LAK on r²SCAN geometries gives an In atom (bonded to 6 O at 2.14 to 2.45 Å) in amorphous In2O3 (a-In2O3) (sample 5, generated by quenching, no defect introduced) (remark: such values missed their lab check, which had only other elements; a learned potential made the glass) a ¹¹⁵In nuclear quadrupole coupling constant (C_Q) of 252 MHz.
HSE06+D3(BJ) gives Mo_Al near the a-Al2O3/monolayer MoS2 interface (site in the amorphous Al2O3 film, 2.3 Å off interface 1, CN = 4 (O)) (remark: one site in one model; includes a wider rearrangement of the stack; not converged with the cell's size; this method missed its lab check) a disproportionation energy U_eff for 2 D^q → D^(q+1) + D^(q−1), q = +2 of 0.48 eV and a disproportionation energy U_eff for 2 D^q → D^(q+1) + D^(q−1), q = +1 of 1.50 eV.
HSE06 on r²SCAN geometries predicts that GaP (F-43m) with Zn on 3.12% of the Ga sites (7.7×10²⁰ cm⁻³) (periodic array of neutral dopants, at the undoped r2SCAN lattice, no spin-orbit coupling) (remark: not checked against measurements) has a Fermi velocity relative to that of the undoped band, corrected for supercell zone folding of 1, a spectral weight retained by the unfolded band at EF of 95 %, a fraction of the band's weight on zinc at the Fermi surface of 2.3 % and a Fermi-surface band character from the original atom on the dopant site, before substitution of 0.8 %.
CCSD(T)//ωB97X-D3(BJ) gives the gas-phase ligand-exchange reaction ScH2Br + SiH4 → ScH3 + SiH3Br (remark: not checked against measurements) a ΔH_rxn at 298 K of 154.6 kJ mol⁻¹.
RPBE//rev-vdW-DF2 gives the surface reaction SiHCl3* → SiCl3* + H* on CsCl-type RuSi (110), Ru/Si-terminated, carrying 12.3 O per nm² beforehand (in-plane cell area 0.97 nm²) (remark: the layer has a lower arrangement that the search missed; the barrier may be too high, as the path starts above the reactants' lowest state; the surface itself rearranges; counts from the reactant's rearranged layer; the top may be too high, as its layer is in a higher form than the reactant's; the search may have missed a lower arrangement of the layer; may include a further rebuilding of the surface; the clean surface's value is doubtful) a ΔETS relative to the clean surface (gas-phase reference for both) of 2.10 eV.
DD-PBE0 on HSE06 geometries predicts that a defect pair of Ge incorporated on the Y sublattice and the H interstitial in cubic O3Y2 (Ia-3) (charge +1, spin 1/2, on the Y site with 6 O at a mean 2.28 Å, about C1 symmetry, nucleus: Y with 6 O at 2.22 to 2.33 Å, 3.71 Å from the atom with the most spin) (remark: this charge is never the stable one; the isotropic part lacks core polarization) has an A_iso(⁸⁹Y) of -7.42 MHz and an anisotropic ⁸⁹Y hyperfine parameter b (A∥ = a + 2b) of -0.74 MHz.
r2SCAN predicts that diffusion of interstitial Li in cubic nickel silicide NiSi2 (Fm-3m) has a Bader charge on Li at the saddle point of 0.82 e, a Li magnetic moment at the saddle point of 0 μB, a saddle-point relaxation volume of 12.2 Å³, a d_min(Li-Ni) at the TS of 2.26 Å and a d_min(Li-Si) at the TS of 2.29 Å.
r²SCAN+rVV10 gives the band of the symmetric Si-C stretch of CH3 bonded to Si (one mode per cell) at the reacting site before the step SiMe3* → SiMe2* + Me* (earlier: SiMe3(NMe2) dissociates at its bond to NMe2) on bare Ir(111) (1.0 nm² cell) (remark: not checked against measurements) an IR band intensity per simulation cell (electric field along the surface normal) of 8.3 km/mol.